Computed values

## ZrHf2Sc3N6 [C2/m]
r²SCAN results
wavelength (dip in reflectance): 480 nm
reflectance (dip in reflectance): 1 %

## InB4O7 [Pmn2_1]
r2SCAN shifted to the HSE06 gap results
refractive index at long wavelengths: 2.00
electronic permittivity: 3.98
refractive index at 589 nm: 0.94
birefringence at long wavelengths: 0.095
birefringence at 589 nm: 0.841
onset of direct absorption at 1 per μm: 1.75 eV

## Ti3Bi6TeO18 [P1]
r2SCAN with spin–orbit coupling results
valence spin splitting: 8 meV
conduction spin splitting: 5 meV
conduction spin splitting coefficient α: 0.19 eV Å

## Fe2MoGe3 [Pmc2_1]
r²SCAN results
states at the Fermi level per eV per atom of its element (Mo 4d): 0.59
states at the Fermi level per eV per atom of its element (Fe 3d): 0.53
states at the Fermi level per eV per atom of its element (Ge 4s): 0.025
states at the Fermi level per eV per atom of its element (Ge 4p): 0.13